{"formula": "bare Pt(111) surface relative to amorphous SiO2 with 4.1 OH nm⁻²", "case": "initial uptake of MoCl5 after the inhibitor trimethoxy(propyl)silane (100 Pa; a layer with a one-molecule gap in each cell wherever it stays), precursor pressure at the surface 10 Pa", "xc": "transition-state theory on r²SCAN+rVV10 (no better than guessing on published processes)", "remark": "this method missed its lab check on sticking probabilities; first steps on ideal surfaces, not a film's selectivity; one patch of a glass that a learned potential made; the slab has a lower form; this approach missed its lab check on selectivity; uptake on Pt(111) is rough; uptake on SiO2 may be too low", "log10 of the ratio of the uptake rate on Pt(111) to that on SiO2 at 250 °C": 1.0, "log10 of the ratio of the uptake rate on Pt(111) to that on SiO2 at 400 °C": 1.8, "log10 of the ratio of the uptake rate on Pt(111) to that on SiO2 at 550 °C": 2.2}